MgLa6Si (magnesium lanthanum silicide) (P4/mmm) by PET-OMAD-S (machine-learned potential) => min. optical phonon freq. at Γ (imag. as negative) 27.38 cm^-1
half-Heusler ScNiBi by PBE => min. optical phonon freq. at Γ (imag. as negative) 170.7 cm^-1
ordered Sc0.75Al0.25N (Pmmm), -0.75% biaxial strain parallel to (100) by PBEsol => min. optical phonon freq. at Γ (imag. as negative) 154.5 cm^-1
SnBi (I-4m2), +2.4% biaxial strain in the (100) plane by PBEsol => min. optical phonon freq. at Γ (imag. as negative) 35.53 cm^-1